Calculated properties

[PET-OMat-S (machine-learned potential)] MgZnGe2P4 (space group I-4, tetragonal): stiffness matrix element C44 = 51.30 GPa, largest normal-mode wavenumber at the simulation cell's Brillouin-zone center = 386.0 cm⁻¹, Hill-averaged Poisson ratio = 0.259, vL (polycrystal) = 5.882 km s⁻¹, aggregate shear-wave velocity VS = 3.355 km s⁻¹, Debye temperature ΘD from the average sound velocity = 399.0 K
[PET-OMAD-S (machine-learned potential)] Ca4GeSe5 (space group I4, tetragonal): stiffness matrix element C44 = 21.39 GPa, Hill-averaged Poisson ratio = 0.234, vL (polycrystal) = 4.595 km s⁻¹, aggregate shear-wave velocity VS = 2.709 km s⁻¹, Debye temperature ΘD from the average sound velocity = 306.5 K
[HSE06] SrMgO2 (space group P3121, trigonal): stiffness matrix element C44 = 40.83 GPa, Hill-averaged Poisson ratio = 0.303, vL (polycrystal) = 6.218 km s⁻¹, aggregate shear-wave velocity VS = 3.305 km s⁻¹, Debye temperature ΘD from the average sound velocity = 443.1 K
[MACE-MPA-0+D3(BJ) (machine-learned potential)] SnLa2PbO6 (space group R3, rhombohedral): stiffness matrix element C44 = 31.15 GPa, largest normal-mode wavenumber at the simulation cell's Brillouin-zone center = 568.3 cm⁻¹, Hill-averaged Poisson ratio = 0.312, vL (polycrystal) = 4.111 km s⁻¹, aggregate shear-wave velocity VS = 2.149 km s⁻¹, Debye temperature ΘD from the average sound velocity = 283.0 K